Simulation summary

## AlN, Ti_{Al}-H_{i} associate, charge -1, spin 1/2, about Cs symmetry, nucleus: Al with 4 N at 1.85 to 1.91 Å, 3.22 Å from the atom with the most spin
HSE06 results
²⁷Al quadrupolar coupling constant: -4.24 MHz
η: 0.75
N↑ − N↓ in the atom's Voronoi cell: 0.005 electrons
s-projected spin magnetization within the atom's PAW sphere: 0.001 electrons
p-projected spin magnetization within the atom's PAW sphere: 0.002 electrons
atomic d spin population ρ_d (PAW sphere): 0.001 electrons

## α-Al2O3 [R-3c], F_{O}-Ge_{Al} associate, charge -1, spin 1/2, about C1 symmetry, nucleus: Al with 6 O at 1.87 to 2.03 Å, 3.03 Å from the atom with the most spin
r2SCAN on HSE06 geometries results
remark: this charge is never the stable one
²⁷Al quadrupolar coupling constant: 3.07 MHz
N↑ − N↓ in the atom's Voronoi cell: 0.045 electrons